{"formula": "4H-silicon carbide", "sg": "P63mc", "case": "beryllium incorporated on the silicon sublattice next to chlorine incorporated on the carbon sublattice (Be_{Si}–Cl_{C}), h site of C, k site of Si, net magnetization 0 μB in the +1 charge state and 1 μB in the 0 charge state, +1 charge state in a metastable structure", "xc": "DD-r²SCAN", "mass-weighted displacement ΔQ between charge states +1 and 0 [amu^½ Å]": 1.52, "maximum atomic displacement between charge states +1 and 0 [Å]": 0.26}